Calculated properties

Task: estimate the Meep, on r2SCAN with the gap of HSE06 result for bixbyite In2O3 (Ia-3).
Answer: extinction ratio of the wire-grid polariser at a wavelength of 248 nm 7.2 dB and transmission of the wire grid at 248 nm 73 %

Q: What does Meep, on r2SCAN give for Fe6CoAl (P4/mmm)?
A: The extinction ratio of the wire-grid polariser at a wavelength of 248 nm is 19.8 dB and the transmission of the wire grid at 248 nm is 45 %.

Task: estimate the Meep, on r2SCAN+U with the gap of HSE06 result for CrSbO4 (Cmmm).
Answer: extinction ratio of the wire-grid polariser at a wavelength of 248 nm 4.3 dB and transmission of the wire grid at 248 nm 86 %

Q: What does Meep, on r2SCAN give for Ca2MnGaO5 (Pnma)?
A: The extinction ratio of the wire-grid polariser at a wavelength of 248 nm is 12.4 dB and the transmission of the wire grid at 248 nm is 61 %.